[rev-vdW-DF2] α-cristobalite SiO2(101) surface with 4.9 single silanol groups per nm², band of the rock of CH3 bonded to N (the 3rd highest in wavenumber of 3 such; 3 modes per cell) at the reacting site after the step O-Mo(NMe2)3* → O-MoH(NMe2)2* + MeN=CH2 (earlier: Mo(NMe2)4 binds at O-H and loses NMe2 as HNMe2), cell area 1.6 nm² (remark: not checked against measurements; the product may have lower forms): integrated IR absorption intensity per cell, polarised along the surface normal = 6.0 km/mol
[r2SCAN+rVV10] bare Ir(111), band of the up-and-down vibration of H bonded to three Ir (one mode per cell) at the reacting site after the step Ru(EtCp)2 → C14H17Ru* + H* (Ru(EtCp)2 dissociates at a C-H bond of an ethyl's CH3), 1.0 nm² cell (remark: not checked against measurements; the product may have lower forms): integrated IR absorption intensity per cell, polarised along the surface normal = 0.0 km/mol
[rev-vdW-DF2] clean (100) face of silicon with p(2×2)-ordered buckled dimers, band of the antisymmetric N-C stretch of CH3 bonded to N (mixed with the rock of CH3 bonded to N; the 2nd highest in wavenumber of 3 such; one mode per cell) at the reacting site after the step HfCp(NMe2)3 → Hf(C5H5)(NMe2)2* + NMe2*, cell area 1.2 nm² (remark: not checked against measurements; the product may have lower forms): integrated IR absorption intensity per cell, polarised along the surface normal = 9.4 km/mol
[rev-vdW-DF2] bare (0001)-oriented β-Si3N4 surface, band of the N-C stretch of CH2 bonded to C and N (mixed with the N-C stretch of CH3 bonded to N; the highest in wavenumber of 4 such; one mode per cell) at the reacting site after the step Hf(NEtMe)4 → Hf(NEtMe)3* + NEtMe*, cell area 1.5 nm² (remark: not checked against measurements; the product may have lower forms): integrated IR absorption intensity per cell, polarised along the surface normal = 0.2 km/mol
[PBEsol] (110) face of zinc-blende ZnS covered with one H2S per outermost zinc atom, with one in three molecules dissociated into SH and H, band of the less bonded S-H stretch of hydrogen-bonded SH2 bonded to Zn (the lower in wavenumber of 2 such; one mode per cell) at the reacting site after the step S-H* + SiMe3(NMe2) → S-SiMe3* + HNMe2, cell area 1.2 nm² (remark: not checked against measurements; the product may have lower forms; rough, from few k-points): IR intensity per cell summed over both in-plane directions = 1400 km/mol
[r2SCAN+rVV10] Ru(0001), with a quarter layer of O in hcp hollows (2×2), band of the C-C stretch of CH bonded to two C and two Ru (mixed with the bend of CH bonded to two C and two Ru; C-C stretch of CH bonded to two C and Ru; one mode per cell) at the reacting site after the step RuCp2 → C10H9Ru* + H* (RuCp2 dissociates at a C-H bond of a ring), 1.0 nm² cell (remark: not checked against measurements; the product may have lower forms): integrated IR absorption intensity per cell, polarised along the surface normal = 2.2 km/mol
[PBEsol] hydroxylated monoclinic HfO2(-111), with 2.3 terminal OH and 2.3 bridging OH per nm², band of the Hf-O stretch of O bonded to Hf and Mo (mixed with the Mo-O stretch of O bonded to three Hf and Mo; the higher in wavenumber of 2 such; one mode per cell) at the reacting site after the step O-MoO2Cl* + H2O → O-MoO2(OH)* + HCl (earlier: MoO2Cl2 binds at O-H and loses Cl as HCl), 1.3 nm² cell (remark: not checked against measurements; the product may have lower forms): integrated IR absorption intensity per cell, polarised along the surface normal = 57 km/mol
[PBEsol] amorphous InGaZnO4 with 6.9 OH per nm², band of the torsion of OH bonded to Ga (one mode per cell) at the reacting site before the step O-H* + SiH3(NiPr2) → O-SiH3* + HNiPr2, 1.2 nm² cell (remark: not checked against measurements; one small patch, and a learned potential made the glass; rough, from few k-points): IR intensity per cell summed over both in-plane directions = 26 km/mol
[PBEsol] bare hexagonal La2O3(0001), band of the antisymmetric N-C stretch of CH3 bonded to N (mixed with the rock of CH3 bonded to N; one mode per cell) at the reacting site after the step SiMe3(NMe2) → SiMe3* + NMe2*, cell area 1.2 nm² (remark: not checked against measurements; the product may have lower forms; rough, from few k-points): IR intensity per cell summed over both in-plane directions = 120 km/mol
[rev-vdW-DF2] bare Mo(110), band of the up-and-down vibration of H bonded to three Mo (mixed with the in-plane vibration of H bonded to three Mo; one mode per cell) at the reacting site after the step OH* → O* + H* (earlier: OH is adsorbed alone), 1.1 nm² cell (remark: not checked against measurements; the product may have lower forms): integrated IR absorption intensity per cell, polarised along the surface normal = 0.8 km/mol
[rev-vdW-DF2] Ge(100)-(2×1), with one SH and one H on each dimer, and every SH on the same side of the row, band of the Ge-S stretch of SH bonded to Ge (2 modes per cell) at the reacting site before the step S-H* + MoO2Cl2 → S-MoO2Cl* + HCl, 1.3 nm² cell (remark: not checked against measurements): integrated IR absorption intensity per cell, polarised along the surface normal = 9.3 km/mol
[rev-vdW-DF2] Si0.5Ge0.5(100) with OH bonded to each dimer's Si and H bonded to its Ge, alternating from side to side along the dimer row, band of the Hf-O stretch of O bonded to Hf and Si (mixed with the Si-O stretch of O bonded to Hf and Si; motion of the slab's own bonds; one mode per cell) at the reacting site after the step O-H* + HfCl4 → O-HfCl3* + HCl, cell area 1.2 nm² (remark: not checked against measurements; one random arrangement of the alloy; the product may have lower forms): integrated IR absorption intensity per cell, polarised along the surface normal = 0.2 km/mol
[rev-vdW-DF2] bare Rh(111), band of the C-H stretch of CH bonded to two C and Co (5 modes per cell) at the reacting site after the step CoCp(CO)2 → Co(C5H5)(CO)* + CO*, 1.0 nm² cell (remark: not checked against measurements; the product may have lower forms): integrated IR absorption intensity per cell, polarised along the surface normal = 0.3 km/mol
[rev-vdW-DF2] AlN(10-10) with 1 ML OH atop surface Al and 1 ML H atop surface N (one per site), band of the Al-O stretch of OH bonded to Al and Hf (one mode per cell) at the reacting site after the step O-H* + Hf(NMe2)4 → O-Hf(NMe2)3* + HNMe2, cell area 0.9 nm² (remark: not checked against measurements; the product may have lower forms): integrated IR absorption intensity per cell, polarised along the surface normal = 32 km/mol